First-principles data

RPBE ΔSCF on r²SCAN+rVV10 geometries gives a surface Ir atom (bonded to 9 Ir, and to F of the adsorbate; 1.2 Å below the adsorbate-free surface's top heavy atom; one of 2 alike) beside reacted F2 (split into 2 × F (on Ir)) on Ir(111), with a quarter layer of O in fcc hollows (2×2) (coverage 0.98 per nm²) (remark: its lab check passed, but had no case like this; other products may be lower) a core-level Ir 4f7/2 binding energy (from the Fermi level, calibrated to one measured line) of 60.83 eV and a core-level Ir 4f7/2 binding-energy shift (relative to the substrate's own line) of 0.02 eV.